[r2SCAN] Lu2Cu3Zn8Al6 (R-3m), (10-11) surface: specific surface energy = 1.22 J m⁻²
[r2SCAN] V3ON (No. 148): magnetic moment = 0.01 μB per atom
[a fit to the RPA's screening (on r²SCAN's bands)] CuCaLiSiS4 (No. 144): screening parameter μ = 1.26 Å⁻¹
[r²SCAN, of the electrons alone, at long wavelengths] Zn3BaS4 (No. 121): birefringence = 0.313, RI = 2.456
[HSE06] Ge2SiTe3 (No. 156): computed Eg (direct) = 0.78 eV
[r²SCAN+DMFT at 600 K with J = 1.15 eV and a fixed double counting, paramagnetic, with an assumed rate for phonons] FeMnN2 (No. 115), j: 1.15, double counting: fixed, bands: r2scan, kelvin: 600: paramagnetic ρ_DMFT(600 K) = 193 micro-ohm cm, paramagnetic-state thermoelectric power at 600 K from dynamical mean-field theory = -6 uV/K
[r2SCAN] Au6Sc5LuSb8 (No. 82): computed Eg (direct) = 0.82 eV
[r2SCAN] Mg2Sb2Te5 (No. 164): ΔHf = -0.51 eV atom⁻¹